Calculations on triangular Ti islands of 15 atoms on the (0001) surface of hexagonal titanium in P63/mmc (unreconstructed, one layer high on the crystal's own sites, 6×6 cell, one bounded by A steps (square microfacets) and one by B steps (triangular microfacets)) with r²SCAN+rVV10 on rescaled PBEsol geometries (remark: not checked against measurements; run without spin, though a magnetic state may lie lower; includes the corners and the periodic images) yield an energy of the A-step island minus the B-step island's of 76.0 meV and an energy of the A-step island minus the B-step island's (per atomic spacing of perimeter) of 4.6 meV.

With r²SCAN+rVV10 on rescaled PBEsol geometries, we obtain for triangular Cu islands of 10 atoms on the (111) surface of cubic copper in Fm-3m (unreconstructed, one layer high on the crystal's own sites, 6×6 cell, one bounded by A steps (square microfacets) and one by B steps (triangular microfacets)) (remark: not checked against measurements; includes the corners and the periodic images) an energy of the A-step island minus the B-step island's of 92.0 meV and an energy of the A-step island minus the B-step island's (per atomic spacing of perimeter) of 6.8 meV.